DFT results

compound  symmetry  functional  remark  result
Ca3IrCu  Pmmn  DFT (r2SCAN)  -  small-sphere absorption in water over the 400–700 nm range 23 μm²/μm³; small-sphere absorption in water over the 700–1350 nm range 7.4 μm²/μm³
triclinic Li2Mn3F8  P-1, triclinic  r2SCAN+U  -  density of states effective mass for electrons 0.36 m₀; 300 K effective density of conduction-band states N_C 5.5e+18 cm^-3; energy separation to the next conduction band of the same spin 1.78 eV; opposite-spin CB edge relative to the overall CB minimum 0.37 eV; effective mass of a hole (m*_h) 17 m₀; hole density-of-states effective mass 8.8 m₀
monoclinic Na2CeYO4  P2/m, monoclinic  r2SCAN+U shifted to the HSE06 gap  -  RI (589 nm, ⊥ bc plane) 1.79; real part of the refractive index for E ∥ c at 589 nm 1.91; n_b(589 nm) 1.92
tetragonal Ta2MnFe  P4/mmm, tetragonal  DFT (r2SCAN)  -  second-order elastic constant C11 411 GPa; second-order elastic constant C12 144 GPa; second-order elastic constant C13 153 GPa; second-order elastic constant C33 392 GPa; second-order elastic constant C44 88.5 GPa; second-order elastic constant C66 84.0 GPa
CuZnMnSnSe4  I-4  r2SCAN+rVV10  -  theoretical direct gap E_g^dir 0.27 eV; theoretical fundamental gap including spin–orbit effects 0.10 eV
orthorhombic LaScNi2Al4  Amm2, orthorhombic  DFT (r2SCAN)  metallic, and in good metals electrons carry most of the heat  electron thermal conductivity k_e at room temperature (WF law) 11 W m⁻¹ K⁻¹; B/G 1.87; longitudinal wave speed c_L 5.48 km/s; v_t 3.06 km/s; average acoustic velocity 3.41 km/s; θ_Debye 389 K; minimal lattice thermal conductivity (k_min) 0.95 W m⁻¹ K⁻¹
Cu2ZnSiTe2S2  Fmm2  DFT (r2SCAN)  -  bulk modulus K 67 GPa
monoclinic Sr2BiScO6  P21/c, monoclinic  DFT (r2SCAN)  -  theoretical direct gap E_g^dir 2.72 eV; theoretical fundamental gap including spin–orbit effects 2.69 eV